Relaxed structures from a DFT study of these cases:
- N on O's site with added H near the interface of amorphous SiO2 on amorphous InGaZnO4
- N on O's site near the interface of amorphous SiO2 on amorphous InGaZnO4

They can include metastable forms and reference structures, such as a clean host or a free molecule. Learned potentials proposed many of the starting structures, and made any amorphous part.

A periodic cell (Ga20In20NO149Si35Zn20, charge +3, net moment 2 μB), relaxed in r2SCAN:
245
Lattice="11 0 0 0 11 0 0 0 26.3236" pbc="T T T"
O 6.852 4.569 0.005
Si 9.255 10.133 0.146
O 7.561 10.009 0.21
O 4.609 10.296 0.215
O 6.679 1.93 0.413
Zn 0.426 5.788 0.538
O 1.498 7.482 0.505
O 9.695 0.576 0.616
Zn 8.803 2.202 0.585
O 4.606 3.781 0.569
Ga 6.2 0.2 0.686
O 2.087 2.56 0.73
O 1.924 10.43 0.824
In 5.362 5.833 0.872
O 9.527 6.021 1.003
O 6.611 7.496 1.151
O 9.939 9.048 1.181
Ga 0.822 8.763 1.824
Zn 2.984 3.915 1.943
In 8.596 7.553 1.916
In 1.778 1.06 2.164
O 9.048 3.297 2.182
O 1.047 4.799 2.219
Zn 4.526 9.46 2.543
O 5.968 10.914 2.478
O 4.279 5.463 2.656
O 2.62 8.485 2.775
Ga 10.667 3.709 2.889
O 10.876 7.568 3.116
O 5.974 2.925 3.21
O 0.613 10.264 3.217
O 3.383 10.976 3.286
O 0.408 2.096 3.398
O 3.08 2.572 3.428
Zn 7.82 2.577 3.404
Zn 3.642 7.05 3.668
O 8.105 8.605 3.672
Zn 7.343 10.341 3.713
Ga 5.552 4.619 3.755
Zn 0.802 6.031 3.84
In 4.888 1.296 3.918
O 7.014 5.741 3.916
Ga 2.197 9.811 4.076
O 5.061 8.326 4.181
O 8.471 0.937 4.254
O 10.337 4.646 4.535
In 10.558 0.615 4.582
Zn 6.779 7.523 4.843
In 9.903 8.335 4.808
O 2.387 6.279 4.938
Ga 2.422 2.255 5.146
O 6.063 10.906 5.185
O 4.794 4.669 5.423
In 8.377 5.019 5.361
O 1.532 0.667 5.513
O 7.297 3.226 5.667
O 2.588 9.152 5.703
O 4.114 1.836 5.888
O 8.605 7.02 5.91
Zn 4.885 9.376 5.901
O 9.943 10.105 5.87
O 1.825 3.716 6.125
O 0.183 7.236 6.12
In 7.5 1.088 6.172
Ga 3.153 5.045 6.211
Zn 10.975 4.048 6.395
N 10.184 2.173 6.492
Ga 1.93 7.621 6.5
Ga 5.653 3.635 6.758
O 6.17 8.088 6.866
In 1.973 10.609 7.318
O 9.35 1.919 7.387
O 9.402 4.871 7.37
O 3.152 6.514 7.386
Ga 9.93 6.863 7.465
Ga 4.467 1.023 7.623
O 6.091 1.923 7.589
O 4.191 10.203 7.562
O 3.989 4.038 7.75
O 6.533 5.082 7.67
Zn 9.814 10.208 7.823
O 7.744 10.808 7.902
Zn 5.247 6.617 7.954
Ga 7.383 8.879 8.008
O 1.633 8.707 8.194
O 9.149 8.37 8.259
O 2.777 1.391 8.393
O 0.315 0.088 8.578
Ga 2.63 3.229 8.631
Ga 7.931 4.364 8.614
O 0.327 6.334 8.693
O 0.773 3.461 8.853
Ga 6.903 1.049 9.284
In 2.282 7.073 9.406
O 4.452 7.522 9.475
O 5.099 0.628 9.643
Zn 0.155 1.733 9.59
Ga 10.815 4.887 9.632
O 7.165 2.973 9.679
O 6.814 8.928 9.754
In 4.777 9.518 9.778
O 8.975 5.018 9.979
Zn 0.898 9.626 10.025
O 3.465 3.131 10.365
Zn 5.367 3.73 10.493
O 6.159 5.563 10.695
O 3.189 5.774 10.733
O 7.735 0.498 10.821
In 3.203 1.074 10.791
O 2.949 10.028 10.753
O 10.258 10.165 10.916
O 1.351 8.026 11.139
In 8.341 9.422 11.103
O 1.194 1.347 11.247
O 9.881 2.311 11.287
O 0.523 4.953 11.326
Ga 4.737 6.62 11.286
Ga 7.899 5.727 11.381
Zn 2.391 4.28 11.552
In 7.858 2.368 11.797
O 8.771 7.273 11.768
Ga 10.636 0.659 11.977
O 4.814 8.372 12.043
O 5.723 2.481 12.092
Zn 10.525 3.773 12.514
In 0.291 6.844 12.469
O 7.774 4.367 12.62
In 2.753 8.91 12.717
O 3.46 1.286 12.919
O 4.604 5.602 13.094
O 7.585 9.441 13.089
Si 5.041 1.555 13.319
O 5.823 0.154 13.452
O 2.405 4.215 13.5
O 2.269 6.878 13.464
O 9.919 10.927 13.508
O 10.282 5.414 13.618
Ga 5.771 9.05 13.551
Zn 8.54 7.806 13.703
O 10.441 8.281 13.746
O 1.371 10.112 13.701
O 10.994 2.487 13.922
In 6.081 4.222 13.922
O 8.32 1.974 13.97
Si 3.183 5.621 13.951
Zn 7.773 0.117 14.078
In 2.133 2.26 14.249
Si 10.879 9.776 14.203
O 6.613 7.529 14.41
O 4.127 9.186 14.503
O 5.026 2.568 14.558
Si 9.631 2.405 14.877
Si 9.848 5.362 15.183
O 8.697 6.514 15.42
O 9.284 3.877 15.455
O 3.501 5.61 15.524
O 6.464 5.126 15.651
Si 7.042 6.595 15.685
O 10.435 9.879 15.773
O 9.933 1.435 16.117
O 0.123 5.654 16.102
Si 4.134 9.684 16.074
O 2.056 2.055 16.192
O 5.485 10.578 16.189
O 7.959 10.825 16.36
O 2.836 10.55 16.462
Si 9.593 10.945 16.648
O 4.397 3.683 17.072
Si 3.633 5.091 17.067
O 6.714 7.334 17.07
O 4.316 8.464 17.099
Si 6.564 0.182 17.22
Si 2.511 0.948 17.26
O 6.333 1.776 17.374
Si 0.612 5.527 17.638
O 2.127 4.96 17.655
Si 5.322 7.479 17.904
Si 4.998 2.508 17.986
O 4.51 6.091 17.99
O 3.849 1.366 18.084
O 9.9 10.753 18.2
O 1.32 0.745 18.321
O 0.576 7.024 18.255
O 10.598 4.57 18.462
O 6.531 10.491 18.675
Si 10.909 0.683 19.091
O 10.121 2.088 19.207
O 5.796 8.066 19.339
O 5.402 3.113 19.433
O 2.606 8.125 19.576
Si 10.355 3.59 19.73
Si 1.157 7.408 19.706
Si 5.9 9.606 19.886
O 4.363 9.973 20.259
O 3.136 4.041 20.38
O 0.158 0.055 20.542
O 1.34 6.044 20.543
O 0.174 8.421 20.494
O 0.666 3.526 20.659
Si 4.71 3.882 20.666
O 9.114 4.108 20.659
Si 3.335 8.863 20.829
O 5.272 5.391 20.88
Si 1.787 4.59 21.057
O 6.723 9.801 21.253
Si 0.601 9.737 21.356
O 4.044 7.701 21.735
O 2.192 9.646 21.663
O 4.922 3.041 22.028
Si 5.005 6.446 22.076
Si 8.808 3.992 22.243
O 6.461 7.018 22.449
O 7.508 3.086 22.516
O 1.939 4.715 22.657
O 10.866 9.784 22.777
Si 6.759 10.409 22.774
O 6.071 0.87 22.855
O 8.891 8.079 22.895
Si 6.086 2.466 22.98
O 10.133 3.434 22.984
O 8.54 5.442 22.99
O 8.345 10.648 23.072
Si 7.85 6.905 23.217
O 4.365 5.604 23.344
Si 9.437 9.521 23.43
Si 2.914 5.067 23.876
O 6.083 9.453 23.878
O 5.747 2.912 24.512
Si 10.531 3.437 24.552
O 2.328 6.338 24.723
O 0.694 2.348 24.819
O 2.938 3.705 24.785
O 7.566 6.923 24.836
O 9.659 9.538 25.027
O 2.756 9.102 25.095
O 2.934 0.929 25.19
O 10.866 4.926 25.163
O 9.093 3.17 25.306
Si 2.199 2.393 25.426
In 8.683 5.273 25.619
In 6.196 8.447 25.613
Si 2.704 7.577 25.692
Si 3.038 10.474 25.939
Si 5.911 3.243 26.077
O 4.267 7.319 26.178

A periodic cell (Ga20In20NO149Si35Zn20, charge +4, net moment 1 μB), relaxed in r2SCAN:
245
Lattice="11 0 0 0 11 0 0 0 26.3236" pbc="T T T"
O 4.593 10.317 0.004
O 6.789 4.588 0.057
O 7.417 9.976 0.099
Si 9.088 10.108 0.144
O 6.601 1.933 0.465
Zn 8.78 2.189 0.513
O 4.539 3.776 0.539
Zn 0.329 5.802 0.519
O 1.388 7.532 0.477
Ga 6.109 0.192 0.675
O 2.103 2.499 0.687
O 1.899 10.393 0.732
O 9.476 0.504 0.783
In 5.244 5.84 0.833
O 9.404 6.073 0.969
O 9.72 8.976 1.173
O 6.301 7.666 1.306
Ga 0.561 8.803 1.644
Zn 2.995 3.848 1.914
In 8.344 7.47 1.932
In 1.851 1 2.116
O 9.066 3.315 2.099
O 1.057 4.747 2.108
Zn 5.061 8.941 2.467
O 5.967 10.743 2.455
O 3.186 8.299 2.604
O 4.39 5.348 2.689
Ga 10.705 3.634 2.823
O 0.078 7.553 3.08
O 0.736 10.126 3.056
O 0.364 1.968 3.232
Zn 7.911 2.402 3.231
O 3.286 0.017 3.332
O 6.075 2.766 3.358
O 3.068 2.618 3.458
Zn 1.017 5.982 3.659
O 8.184 8.549 3.701
Ga 2.404 9.49 3.743
Zn 7.412 10.295 3.714
Ga 5.67 4.507 3.761
Zn 3.874 6.907 3.785
In 4.849 1.181 3.946
O 7.131 5.653 3.88
O 8.552 0.883 4.267
In 10.633 0.42 4.407
O 10.419 4.621 4.436
O 5.252 8.175 4.391
In 10.039 8.158 4.782
O 2.48 6.228 4.913
Zn 6.94 7.435 5.017
Ga 2.404 2.311 5.17
O 6.136 10.873 5.161
In 8.49 4.925 5.32
O 4.931 4.605 5.446
O 2.194 9.145 5.504
O 1.221 0.988 5.738
O 10.081 9.96 5.793
O 4.032 1.73 5.87
O 7.455 3.206 5.916
O 8.678 6.944 5.898
Zn 5.037 9.346 5.947
O 0.246 6.871 6.14
In 7.504 1.081 6.157
O 1.925 3.797 6.212
Ga 3.311 5.056 6.246
N 10.437 2.311 6.33
Zn 0.216 4.599 6.289
Ga 1.95 7.591 6.459
Ga 5.753 3.655 6.87
O 6.293 8.126 6.993
O 9.842 1.913 7.249
In 1.942 10.581 7.201
O 3.264 6.573 7.35
O 9.477 4.86 7.377
O 4.066 10.183 7.354
Ga 9.963 6.821 7.543
Ga 4.434 0.956 7.604
O 6.056 1.865 7.578
O 6.577 5.145 7.735
Zn 9.931 10.142 7.743
O 4.072 4.04 7.789
O 7.875 10.866 7.896
Zn 5.319 6.685 8.04
O 1.594 8.666 8.091
Ga 7.476 8.938 8.112
O 9.232 8.366 8.252
O 2.793 1.372 8.431
O 0.353 0.063 8.588
Ga 2.673 3.221 8.62
Ga 7.992 4.397 8.62
O 0.378 6.309 8.742
O 0.835 3.436 8.931
Ga 6.918 1.057 9.281
In 2.318 7.13 9.397
O 4.478 7.577 9.53
O 5.129 0.516 9.585
Zn 0.219 1.705 9.641
O 7.209 2.976 9.633
Ga 10.869 4.854 9.674
O 6.939 8.939 9.853
O 9.017 5.052 9.991
In 4.914 9.482 10.106
Zn 0.929 9.677 10.062
O 3.517 3.137 10.364
Zn 5.403 3.756 10.493
O 6.183 5.589 10.715
O 3.198 5.782 10.706
O 7.731 0.513 10.832
In 3.231 1.085 10.768
O 2.982 10.038 10.829
O 10.318 10.245 10.974
O 1.355 8.059 11.13
In 8.431 9.483 11.217
O 1.238 1.375 11.301
O 9.908 2.335 11.307
Ga 4.731 6.594 11.336
O 0.549 4.969 11.368
Ga 7.929 5.754 11.397
Zn 2.415 4.281 11.542
In 7.884 2.378 11.804
O 8.828 7.284 11.811
Ga 10.687 0.725 12.075
O 5.745 2.464 12.057
O 4.847 8.376 12.085
Zn 10.541 3.802 12.547
In 0.266 6.874 12.452
O 7.776 4.38 12.618
In 2.724 8.94 12.773
O 3.482 1.296 12.91
O 4.599 5.611 13.105
O 7.598 9.442 13.159
Si 5.062 1.561 13.299
O 5.829 0.149 13.436
O 2.265 6.891 13.447
O 2.409 4.218 13.496
O 9.891 10.935 13.543
O 10.272 5.441 13.627
Ga 5.774 9.066 13.619
O 1.348 10.169 13.741
Zn 8.55 7.804 13.757
O 10.457 8.3 13.775
O 10.989 2.464 13.913
In 6.102 4.237 13.938
O 8.312 1.995 13.975
Si 3.167 5.63 13.957
Zn 7.761 0.138 14.135
In 2.148 2.255 14.237
Si 10.861 9.797 14.247
O 6.587 7.534 14.447
O 5.063 2.573 14.539
O 4.096 9.21 14.519
Si 9.627 2.415 14.882
Si 9.843 5.381 15.191
O 8.68 6.525 15.436
O 9.294 3.89 15.456
O 3.472 5.63 15.53
O 6.454 5.128 15.677
Si 7.024 6.6 15.719
O 10.402 9.889 15.813
O 9.918 1.451 16.127
O 0.116 5.686 16.102
Si 4.096 9.714 16.095
O 2.039 2.069 16.179
O 5.443 10.622 16.171
O 7.924 10.863 16.354
O 2.792 10.561 16.503
Si 9.559 10.971 16.67
O 4.362 3.702 17.074
Si 3.596 5.109 17.075
O 6.696 7.334 17.105
O 4.31 8.491 17.105
Si 6.522 0.215 17.211
Si 2.463 0.977 17.276
O 6.291 1.803 17.388
Si 0.586 5.563 17.643
O 2.093 4.974 17.667
Si 5.294 7.492 17.921
Si 4.954 2.531 18.001
O 4.47 6.112 17.997
O 3.802 1.391 18.102
O 0.567 7.066 18.242
O 9.838 10.805 18.228
O 1.25 0.817 18.323
O 10.543 4.628 18.462
O 6.485 10.495 18.647
Si 10.845 0.749 19.109
O 10.039 2.148 19.234
O 5.354 3.138 19.449
O 5.752 8.082 19.36
O 2.583 8.185 19.575
Si 10.281 3.659 19.735
Si 1.137 7.457 19.694
Si 5.873 9.629 19.877
O 4.351 10.011 20.293
O 3.071 4.035 20.383
O 1.329 6.091 20.531
O 0.143 8.466 20.474
O 0.104 0.11 20.557
O 0.593 3.581 20.658
Si 4.645 3.905 20.673
O 9.058 4.222 20.677
Si 3.297 8.916 20.841
O 5.178 5.425 20.884
Si 1.732 4.625 21.044
O 6.749 9.849 21.206
Si 0.553 9.779 21.346
O 2.144 9.703 21.66
O 3.978 7.743 21.756
O 4.865 3.088 22.052
Si 4.925 6.477 22.081
Si 8.745 4.06 22.254
O 7.457 3.135 22.495
O 6.396 7.021 22.45
O 1.867 4.744 22.647
Si 6.72 10.443 22.727
O 6.038 0.906 22.819
O 10.806 9.784 22.765
Si 6.047 2.497 22.968
O 10.081 3.493 22.97
O 8.818 8.094 23.006
O 8.447 5.469 23.114
O 8.291 10.674 23.102
Si 7.737 6.95 23.292
O 4.284 5.648 23.362
Si 9.391 9.556 23.452
O 5.993 9.452 23.759
Si 2.841 5.068 23.867
O 5.747 2.923 24.52
Si 10.461 3.452 24.536
O 2.883 3.686 24.745
O 0.612 2.364 24.833
O 2.211 6.294 24.759
O 7.384 6.969 24.91
O 2.696 9.073 25.005
O 9.665 9.637 25.047
O 2.842 0.907 25.077
O 10.762 4.935 25.178
O 9.005 3.16 25.257
Si 2.146 2.373 25.378
In 5.96 8.525 25.531
In 8.592 5.276 25.573
Si 2.603 7.578 25.656
Si 2.988 10.46 25.828
Si 5.866 3.244 26.086
O 4.177 7.299 26.103

A periodic cell (Ga20In20NO149Si35Zn20, charge +1, net moment 2 μB), relaxed in r2SCAN:
245
Lattice="11 0 0 0 11 0 0 0 26.3236" pbc="T T T"
Si 9.291 10.11 0.115
O 4.724 10.306 0.063
O 7.599 9.985 0.192
O 6.708 1.919 0.434
O 9.729 0.57 0.509
O 1.518 7.493 0.503
Zn 8.844 2.191 0.637
O 4.631 3.773 0.575
Zn 0.439 5.785 0.57
Ga 6.252 0.181 0.716
O 2.171 2.539 0.733
O 2.077 10.447 0.834
In 5.375 5.814 0.904
O 9.534 6.06 0.97
O 6.593 7.498 1.156
O 9.972 9.048 1.176
In 8.583 7.57 1.886
Ga 0.86 8.722 1.859
Zn 2.995 3.91 1.993
In 1.899 1.044 2.194
O 9.033 3.348 2.173
O 1.073 4.779 2.198
O 5.988 10.822 2.485
O 4.319 5.432 2.695
Zn 4.604 9.398 2.684
O 2.727 8.45 2.792
Ga 10.688 3.677 2.868
O 10.957 7.513 3.107
O 0.37 2.014 3.222
O 5.952 2.881 3.194
O 0.695 10.217 3.177
Zn 7.825 2.6 3.428
O 3.455 10.955 3.376
O 3.072 2.566 3.477
Zn 3.687 7.006 3.746
O 8.122 8.559 3.652
Ga 5.577 4.565 3.812
Zn 7.4 10.315 3.762
Zn 0.819 5.955 3.922
In 4.989 1.24 4.028
O 7.038 5.677 3.953
O 8.501 0.901 4.102
Ga 2.244 9.764 4.088
O 5.114 8.275 4.297
In 10.57 0.595 4.505
O 10.434 4.562 4.529
In 9.935 8.271 4.773
Zn 6.837 7.445 4.91
O 2.434 6.202 4.961
Ga 2.497 2.244 5.216
O 6.22 10.917 5.258
In 8.5 4.979 5.371
O 1.51 0.711 5.502
O 4.789 4.588 5.482
O 7.363 3.212 5.557
O 2.531 9.139 5.734
O 10.007 10.046 5.772
O 4.161 1.793 5.925
O 8.627 6.998 5.87
Zn 5.045 9.363 5.984
O 0.197 7.199 6.108
In 7.823 1.164 6.218
N 9.994 2.032 6.267
O 1.924 3.634 6.35
Ga 3.187 5.054 6.302
Zn 10.961 3.705 6.601
Ga 1.903 7.622 6.562
Ga 5.724 3.61 6.783
O 6.251 8.005 6.951
O 9.52 4.891 7.327
In 1.978 10.636 7.307
O 6.172 1.901 7.516
O 3.004 6.457 7.463
Ga 9.976 6.793 7.473
O 4.233 10.174 7.549
Ga 4.555 0.989 7.687
O 6.689 4.975 7.689
Zn 9.9 10.132 7.718
O 7.876 10.75 7.832
O 4.109 3.987 7.95
Ga 7.471 8.908 7.984
O 9.221 8.328 8.245
O 1.613 8.756 8.229
O 2.807 1.328 8.331
O 8.691 2.268 8.333
Zn 5.686 6.602 8.355
O 0.259 0.192 8.505
Ga 2.516 3.129 8.516
Ga 8.054 4.026 8.588
O 0.655 3.397 8.785
O 0.341 6.365 8.773
Ga 7.047 1.239 9.198
Zn 10.399 1.804 9.187
In 2.318 7.046 9.429
O 4.424 7.599 9.475
O 5.178 0.661 9.596
Ga 10.819 4.864 9.617
O 6.854 8.906 9.722
In 4.804 9.585 9.749
O 6.803 3.123 9.836
Zn 5.055 4.035 9.924
O 8.986 4.905 9.938
Zn 0.961 9.642 9.988
O 3.294 3.085 10.306
O 6.192 5.838 10.494
O 3.355 5.657 10.639
O 2.913 10.116 10.723
O 7.788 0.563 10.755
In 3.226 1.127 10.925
O 10.368 10.251 10.885
In 8.421 9.487 10.979
O 1.411 8.027 11.142
O 9.859 2.34 11.201
Ga 7.913 5.757 11.24
O 0.537 4.97 11.311
Ga 4.751 6.674 11.347
Zn 2.382 4.275 11.545
In 7.759 2.477 11.721
O 8.908 7.246 11.671
Ga 10.668 0.775 11.918
O 1.332 1.559 11.909
O 4.783 8.441 12.045
O 5.727 2.428 12.285
In 0.228 6.862 12.407
Zn 10.514 3.787 12.481
O 7.717 4.468 12.545
In 2.734 8.924 12.739
O 7.619 9.41 12.908
O 3.619 1.055 13.026
O 4.604 5.633 13.082
O 2.24 6.831 13.41
O 9.934 10.976 13.445
Si 5.128 1.471 13.493
O 2.461 4.137 13.473
Ga 5.777 9.122 13.536
O 5.94 0.066 13.614
O 10.254 5.436 13.611
Zn 8.528 7.799 13.59
O 10.427 8.319 13.712
O 1.373 10.124 13.757
Zn 7.905 0.113 13.851
O 8.237 2.024 13.924
In 6.034 4.133 13.858
Si 3.157 5.577 13.914
In 1.943 2.027 13.953
O 10.842 2.605 13.975
Si 10.854 9.811 14.175
O 6.617 7.647 14.394
O 4.093 9.173 14.506
O 5.137 2.471 14.736
Si 9.491 2.48 14.883
Si 9.779 5.386 15.157
O 8.657 6.57 15.377
O 9.123 3.946 15.472
O 6.394 5.187 15.523
O 3.448 5.62 15.5
Si 6.999 6.635 15.618
O 10.373 9.94 15.732
O 2.087 1.972 15.935
O 9.78 1.487 16.119
O 0.044 5.634 16.111
Si 4.065 9.656 16.075
O 5.387 10.572 16.247
O 7.898 10.774 16.396
O 2.746 10.476 16.491
Si 9.513 10.975 16.628
Si 3.592 5.082 17.026
O 6.663 7.311 17.041
Si 2.456 0.966 17.114
O 4.39 3.7 17.055
O 4.255 8.426 17.09
Si 6.514 0.163 17.218
O 6.306 1.756 17.394
O 2.087 4.918 17.628
Si 0.575 5.49 17.622
Si 4.95 2.491 17.939
Si 5.277 7.452 17.877
O 3.771 1.382 17.987
O 4.452 6.074 17.984
O 1.241 0.899 18.18
O 0.562 6.987 18.249
O 9.881 10.77 18.173
O 10.575 4.547 18.485
O 6.495 10.483 18.687
Si 10.899 0.708 19.032
O 10.065 2.075 19.268
O 5.76 8.042 19.317
O 5.334 3.056 19.418
O 2.593 8.094 19.572
Si 1.143 7.378 19.693
Si 10.328 3.58 19.758
Si 5.877 9.578 19.873
O 4.345 9.944 20.276
O 0.254 0.035 20.447
O 3.112 4.013 20.418
O 0.156 8.4 20.468
O 1.323 6.027 20.552
O 0.644 3.512 20.684
Si 4.691 3.838 20.661
O 9.104 4.119 20.702
Si 3.326 8.821 20.828
O 5.266 5.346 20.86
Si 1.765 4.577 21.079
O 6.716 9.768 21.235
Si 0.6 9.723 21.308
O 4.047 7.658 21.72
O 2.177 9.585 21.672
O 4.937 3.01 22.029
Si 5.012 6.404 22.056
Si 8.81 3.971 22.286
O 6.477 6.961 22.415
O 7.518 3.048 22.543
O 1.917 4.719 22.677
O 10.828 9.807 22.707
Si 6.745 10.367 22.758
O 6.063 0.832 22.855
O 8.896 8.044 22.877
Si 6.088 2.43 22.994
O 10.142 3.417 23.014
O 8.533 5.412 23.051
O 8.326 10.612 23.074
Si 7.839 6.89 23.234
O 4.368 5.578 23.327
Si 9.432 9.492 23.408
O 6.08 9.375 23.829
Si 2.914 5.071 23.881
O 5.755 2.87 24.527
Si 10.556 3.432 24.584
O 2.34 6.356 24.709
O 0.729 2.353 24.841
O 2.961 3.713 24.786
O 7.548 6.934 24.843
O 9.691 9.488 24.999
O 2.974 0.935 25.144
O 2.795 9.103 25.081
O 10.892 4.926 25.174
O 9.123 3.164 25.34
Si 2.242 2.39 25.435
In 8.692 5.269 25.615
In 6.156 8.467 25.627
Si 2.723 7.584 25.693
Si 3.123 10.486 25.905
Si 5.933 3.224 26.092
O 4.275 7.295 26.18
O 6.863 4.564 26.31

A periodic cell (Ga20In20NO149Si35Zn20, charge +4, net moment 1 μB), relaxed in r2SCAN:
245
Lattice="11 0 0 0 11 0 0 0 26.3236" pbc="T T T"
O 6.821 4.578 0.035
O 7.484 9.983 0.139
Si 9.161 10.104 0.121
O 4.591 10.305 0.108
O 6.658 1.931 0.446
O 1.422 7.521 0.449
Zn 8.83 2.174 0.471
Zn 0.376 5.809 0.486
O 4.584 3.755 0.563
Ga 6.156 0.193 0.654
O 9.601 0.516 0.682
O 2.098 2.497 0.696
In 5.287 5.827 0.848
O 1.9 10.38 0.752
O 9.472 6.062 0.993
O 6.423 7.573 1.193
O 9.809 8.999 1.166
Ga 0.669 8.837 1.631
Zn 3.003 3.848 1.9
In 8.406 7.516 1.88
In 1.832 1.011 2.143
O 9.078 3.309 2.051
O 1.077 4.772 2.118
Zn 4.682 9.349 2.533
O 5.979 10.853 2.453
O 2.965 8.336 2.634
O 4.344 5.373 2.684
Ga 10.684 3.691 2.819
O 0.128 7.651 3.117
O 0.697 10.247 3.061
Zn 7.87 2.443 3.158
O 0.374 2.046 3.281
O 3.363 10.903 3.305
O 3.052 2.544 3.421
O 6.051 2.823 3.377
Zn 1.054 6.053 3.614
Zn 3.854 6.975 3.73
O 8.178 8.576 3.665
Zn 7.378 10.306 3.708
Ga 5.624 4.554 3.778
Ga 2.254 9.526 3.838
O 7.07 5.701 3.896
In 4.825 1.235 3.959
O 8.497 0.941 4.241
O 5.183 8.29 4.312
In 10.568 0.495 4.416
O 10.34 4.69 4.403
In 10.004 8.191 4.789
O 2.477 6.308 4.918
Zn 6.888 7.499 4.93
Ga 2.343 2.333 5.154
O 6.108 10.912 5.156
In 8.431 4.976 5.331
O 4.888 4.633 5.46
O 2.044 9.185 5.576
O 1.189 0.998 5.736
O 9.994 10.012 5.778
O 3.975 1.759 5.864
O 8.628 6.998 5.892
Zn 5.005 9.387 5.926
O 7.421 3.254 5.966
In 7.466 1.13 6.142
O 1.865 3.854 6.108
Zn 0.175 4.688 6.22
Ga 3.26 5.088 6.236
O 0.207 6.886 6.164
N 10.391 2.363 6.341
Ga 1.903 7.611 6.505
Ga 5.702 3.682 6.889
O 6.247 8.149 6.954
In 1.89 10.622 7.241
O 9.807 1.977 7.271
O 4.012 10.204 7.318
O 9.438 4.905 7.375
O 3.213 6.588 7.374
Ga 4.395 0.968 7.591
O 6.003 1.887 7.576
Ga 9.921 6.844 7.563
Zn 9.873 10.193 7.727
O 3.998 4.053 7.771
O 6.526 5.16 7.769
O 7.83 10.89 7.873
Zn 5.293 6.714 8.031
Ga 7.438 8.953 8.077
O 9.2 8.402 8.248
O 1.57 8.697 8.161
O 2.768 1.379 8.45
O 0.291 0.097 8.593
Ga 7.963 4.401 8.614
Ga 2.659 3.227 8.671
O 0.342 6.34 8.769
O 0.824 3.446 8.94
Ga 6.891 1.054 9.272
In 2.309 7.12 9.423
O 4.466 7.572 9.541
O 5.108 0.501 9.577
O 7.195 2.966 9.629
Zn 0.191 1.722 9.668
Ga 10.855 4.864 9.675
O 6.925 8.932 9.827
O 9.002 5.027 9.993
Zn 0.894 9.632 10.037
In 4.91 9.473 10.132
O 3.522 3.125 10.389
Zn 5.409 3.742 10.52
O 6.181 5.574 10.733
O 3.196 5.764 10.718
O 7.722 0.494 10.811
In 3.226 1.069 10.783
O 2.982 10.024 10.851
O 10.319 10.217 10.987
O 1.356 8.045 11.155
In 8.422 9.461 11.195
O 1.238 1.38 11.319
O 9.903 2.307 11.313
Ga 4.73 6.577 11.347
O 0.541 4.953 11.372
Ga 7.929 5.734 11.405
Zn 2.408 4.27 11.562
In 7.881 2.347 11.804
O 8.823 7.269 11.807
Ga 10.696 0.696 12.082
O 5.747 2.432 12.059
O 4.854 8.357 12.095
Zn 10.528 3.782 12.547
In 0.278 6.851 12.47
O 7.783 4.351 12.62
In 2.726 8.926 12.783
O 3.487 1.28 12.924
O 4.607 5.589 13.113
O 7.603 9.428 13.145
Si 5.067 1.542 13.311
O 5.833 0.128 13.449
O 2.412 4.202 13.513
O 2.276 6.873 13.462
O 10.269 5.422 13.631
Ga 5.783 9.05 13.625
O 9.894 10.918 13.553
O 1.351 10.16 13.744
Zn 8.556 7.792 13.752
O 10.463 8.282 13.78
O 10.986 2.449 13.917
O 8.313 1.976 13.982
In 6.117 4.22 13.952
Si 3.178 5.611 13.97
Zn 7.77 0.115 14.139
In 2.137 2.232 14.238
Si 10.866 9.779 14.252
O 5.084 2.555 14.548
O 6.607 7.524 14.454
O 4.107 9.183 14.528
Si 9.627 2.397 14.89
Si 9.852 5.363 15.199
O 8.696 6.511 15.448
O 9.3 3.873 15.465
O 3.494 5.615 15.54
O 6.469 5.119 15.685
Si 7.042 6.589 15.728
O 10.416 9.867 15.818
O 9.924 1.429 16.131
O 0.137 5.666 16.096
Si 4.111 9.684 16.105
O 2.057 2.049 16.181
O 5.462 10.584 16.188
O 7.938 10.833 16.363
O 2.81 10.539 16.5
Si 9.572 10.946 16.676
O 4.382 3.679 17.074
Si 3.62 5.088 17.082
O 6.712 7.325 17.112
O 4.316 8.461 17.118
Si 6.54 0.185 17.226
Si 2.484 0.953 17.273
O 6.309 1.775 17.39
Si 0.606 5.54 17.639
O 2.114 4.956 17.669
Si 5.31 7.471 17.932
Si 4.974 2.508 18
O 4.496 6.085 18.008
O 3.822 1.369 18.102
O 0.578 7.039 18.249
O 9.858 10.771 18.232
O 1.274 0.781 18.318
O 10.565 4.597 18.445
O 6.51 10.477 18.669
Si 10.87 0.717 19.104
O 10.068 2.116 19.213
O 5.378 3.118 19.446
O 5.771 8.061 19.369
O 2.597 8.15 19.579
Si 10.31 3.625 19.715
Si 1.148 7.43 19.701
Si 5.887 9.606 19.893
O 4.358 9.987 20.285
O 3.104 4.04 20.378
O 1.331 6.069 20.548
O 0.159 8.449 20.476
O 0.134 0.091 20.555
O 0.627 3.551 20.635
O 9.077 4.17 20.646
Si 4.677 3.891 20.671
Si 3.314 8.885 20.84
O 5.229 5.404 20.886
Si 1.754 4.602 21.042
O 6.737 9.815 21.241
Si 0.577 9.761 21.346
O 2.166 9.673 21.663
O 4.002 7.716 21.754
O 4.889 3.064 22.045
Si 4.958 6.457 22.081
Si 8.771 4.025 22.226
O 7.484 3.102 22.49
O 6.416 7.02 22.466
O 1.894 4.697 22.648
O 6.05 0.884 22.837
O 10.831 9.784 22.764
Si 6.731 10.421 22.758
O 10.114 3.468 22.941
O 8.85 8.079 22.925
Si 6.069 2.478 22.967
O 8.487 5.448 23.038
O 8.308 10.653 23.106
Si 7.795 6.92 23.245
O 4.314 5.616 23.352
Si 9.41 9.526 23.427
O 6.015 9.459 23.83
Si 2.87 5.049 23.86
O 5.759 2.91 24.516
Si 10.493 3.452 24.507
O 2.245 6.297 24.724
O 0.642 2.361 24.815
O 2.911 3.684 24.768
O 7.493 6.945 24.868
O 2.733 9.075 25.016
O 9.667 9.555 25.025
O 2.87 0.899 25.112
O 9.036 3.171 25.228
O 10.799 4.934 25.151
Si 2.164 2.368 25.387
In 8.637 5.274 25.597
Si 2.645 7.565 25.64
In 6.059 8.462 25.563
Si 3.01 10.45 25.856
Si 5.901 3.238 26.078
O 4.203 7.282 26.114
